Computed values

DD-RSH-CAM run on cubic spinel zinc indate, antisite In on the Zn sublattice finished: donor level (+/0) above Ev = 4.15 eV, donor level (+/0) below Ec = 0.03 eV
r²SCAN with HSE06 band edges run on MgZnO2 in Pmc21, Mg vacancy finished: double acceptor level (-/2-) above Ev = 2.27 eV, double acceptor level (-/2-) below Ec = 1.58 eV